According to DFT-PBE, WTaO$_4$(010) (#65) (14.2 Å film) has a γ$_{surf}$ of 1.20 J/m2. At the DFT (LDA) level, AlAg(11$\bar{2}$0) (#187) (4.5 Å film) (remark: doubtful: it includes the strain energy of another functional's geometry) shows a γ$_{surf}$ of 1.25 J/m2. According to optB88-vdW, the (010) surface of TaNb (Cmmm) (18.5 Å film) (remark: doubtful: it includes the strain energy of another functional's geometry) has a γ$_{surf}$ of 2.41 J/m2. At the DFT-PBE level, TiWN$_2$(10$\bar{1}$0) (#164) (7.4 Å film) shows a γ$_{surf}$ of 2.08 J/m2. According to PW91, AgCo$_3$(100) (#139) (3.7 Å film) (remark: doubtful: it includes the strain energy of another functional's geometry) has a γ$_{surf}$ of 1.65 J/m2. At the DFT-PBE level, the (001) surface of rock-salt LiCl (Fm-3m) (10.2 Å film) (remark: doubtful: it includes the strain energy of another functional's geometry) shows a γ$_{surf}$ of 0.10 J/m2. According to SevenNet-l3i5 (machine-learned potential), orthorhombic ZrSrO$_3$(001) (#62) (5.8 Å film) has a γ$_{surf}$ of 0.94 J/m2. At the DFT-PBE level, SnNi$_3$(100) (#59) (6.4 Å film) shows a γ$_{surf}$ of 1.39 J/m2. According to DFT-r2SCAN, CoIrGeSi(100) (#4) (18.8 Å film) has a γ$_{surf}$ of 1.27 J/m2. At the DFT-PBE level, AuScGe(100) (#129) (11.9 Å film) shows a γ$_{surf}$ of 0.74 J/m2. According to DFT-PBEsol, wurtzite GaSb(10$\bar{1}$0) (#186) (7.5 Å film) has a γ$_{surf}$ of 0.46 J/m2. At the PET-OMat-S (machine-learned potential) level, the (10-10) surface of AgCu2 (P-3m1) (7.0 Å film) shows a γ$_{surf}$ of 1.11 J/m2. At the DFT-PBEsol level, Heusler GaMnCo$_2$(110) (#225) (6.0 Å film) shows a γ$_{surf}$ of 2.43 J/m2. At the PET-OMAD-S (machine-learned potential) level, the (110) surface of Lu2Si2O7 (C2/m) (10.6 Å film) shows a γ$_{surf}$ of 0.80 J/m2. At the PBE+D3 level, the (110) surface plane of orthorhombic tridymite (SiO$_2$) (#20) (13.1 Å film) (remark: doubtful: it includes the strain energy of another functional's geometry) shows a γ$_{surf}$ of 1.84 J/m2. In the lab, SiO2 (phase not stated) shows a mean surface energy of 0.307 J/m² (silica). At the MACE-MPA-0 (machine-learned potential) level, the (11-20) surface of SrZn2Sb2 (P-3m1) (6.7 Å film) shows a γ$_{surf}$ of 0.47 J/m2. At the DFT-PBEsol level, the (101) surface of TiSb2 (I4/mcm) (4.3 Å film) shows a γ$_{surf}$ of 1.09 J/m2. At the optB88-vdW level, the (100) surface of SnSb (I-4m2) (9.1 Å film) shows a γ$_{surf}$ of 0.46 J/m2. At the PET-OMat-S (machine-learned potential) level, the (0001) surface of β-Ge3N4 (P63/m) (6.2 Å film) shows a γ$_{surf}$ of 1.88 J/m2. At the DFT-PBE level, the (11-20) surface of RhCo (R-3m) (4.0 Å film) shows a γ$_{surf}$ of 2.24 J/m2. According to PBEsol+D3(BJ), the (11-20) surface of InAl2N3 (P3m1) (9.8 Å film) (remark: doubtful: it includes the strain energy of another functional's geometry) has a γ$_{surf}$ of 2.04 J/m2. According to DFT-PBEsol, SnGaTe$_2$(110) (#123) (6.1 Å film) has a γ$_{surf}$ of 0.19 J/m2. At the MACE-MPA-0 (machine-learned potential) level, the (010) surface of Ge2Sb2Te5 (Cm) (9.2 Å film) shows a γ$_{surf}$ of 0.14 J/m2. According to TPSS, ordered Ga$_{0.5}$Al$_{0.5}$P(11$\bar{2}$0) (#156) (3.8 Å film) (remark: doubtful: it includes the strain energy of another functional's geometry) has a γ$_{surf}$ of 0.63 J/m2.